MgZnIn4O8 (R3m), neutral O vacancy (next to 2 In, 1 Mg and 1 Zn), 28-atom cell, from the pure elements by DFT-PBEsol → defect formation enthalpy ΔHf 4.12 eV
Nb₅VW₄ (P4/mmm, tetragonal), (101)-oriented surface, slab thickness = 9.4 Å by HSE12 → density of electronic states g(E) within roughly 0.2 eV on either side of the Fermi level 0.588 states/eV per atom
NiAgCu₂ (P4/mmm, tetragonal), Au_{Ni}, 1 of 8 replaced by DFT-PBEsol → density of electronic states g(E) within roughly 0.4 eV on either side of the Fermi level 0.639 states/eV per atom
Fe₂Pt₂Ni₃ (C2/m, monoclinic), (100)-oriented surface, slab thickness = 4.1 Å by BEEF-vdW (remark: doubtful: it includes the strain energy of another functional's geometry) → specific surface energy 2.13 J m⁻²
Pt4AgCu5 (P4/mmm), (101) surface, 5.4 Å film by DFT (LDA) → vacuum work function 5.07 eV
Sc₂Pt₄AlSi (Amm2, orthorhombic), Zn_{Pt} (next to 2 Al, 4 Pt, 4 Sc and 1 Si), 1 of 24 replaced by DFT-PBEsol → density of electronic states g(E) within roughly 0.4 eV on either side of the Fermi level 0.316 states/eV per atom
Ba₃Ga₂Al₃ (P6₃/mmc, hexagonal) by HISS → density of electronic states g(E) within roughly 0.4 eV on either side of the Fermi level 0.321 states/eV per atom
Y₄OsBr₄ (C2/c, monoclinic), Re_{Os}, 1 of 4 replaced by DFT-r2SCAN → calculated energy gap between occupied and unoccupied states 0.000 eV
Zr₆C₂N₃O (C2/m, monoclinic) by DFT-r2SCAN → mass per unit volume 7.005 g/cm³, mean nearest-neighbour distance 2.265 Å, a-axis lattice constant 5.663 Å, unit-cell parameter b 9.831 Å, lattice constant c 5.682 Å, angle between the a and c axes of the conventional cell 109.4 °
Ca₂Cu₄ZnGa₃ (P4̄m2, tetragonal) by DFT-r2SCAN → a-axis lattice constant 4.114 Å, lattice constant c 10.27 Å
Ta₂VO₆ (P4₂/mnm, tetragonal) by DFT-r2SCAN (remark: not the ground state) → total magnetic moment per atom 0.33 μB/atom
Zr₃Co₂In₃ (P31m, trigonal), neutral Nᵢ, supercell size: 24 atoms by DFT-PBEsol → density of electronic states g(E) within roughly 0.4 eV on either side of the Fermi level 0.607 states/eV per atom